DFT results

With TPSS, we obtain for TiPt3Si3Ge (Pm) (remark: doubtful: it includes the strain energy of another functional's geometry) a ΔHf of -0.56 eV per atom.
With revPBE, we obtain for HfTaC2 (R-3m) a volume of 12.0 A^3/atom.
With HSEsol, we obtain for alpha-quartz GeO2 (P3221) a calculated Eg of 5.01 eV. As measured, it has a band gap of 6.6 eV (hexagonal, quartz type).
Calculations on ZrTaTi2Si4 (Pmmm) (-3.6% biaxial strain in the (100) plane) with LDA yield a DOS within ~0.2 eV of EF of 0.571 states/eV per atom, an energy relative to the unstrained structure of 27.38 meV/atom and an average in-plane stress (σxx + σyy)/2 (tensile > 0) of -7.913 GPa.